We ran r2SCAN+U on the (010) TiSnO4 surface (#65) and found that its surface energy σ is 1.06 J m⁻².
We ran G0W0 with spin-orbit coupling on Ge3As2Te6 (#166) and found that its computed bandgap energy is 0.34 eV.
We ran r2SCAN on the (100) fcc Sc surface and found that its vacuum work function is 2.83 eV. When Sc (phase not stated) is measured, the work function is 3.5 eV (polycrystal, preferred literature value).
When cubic PbHfO3 (#221) is calculated with r2SCAN, the E_f is -2.72 eV/atom.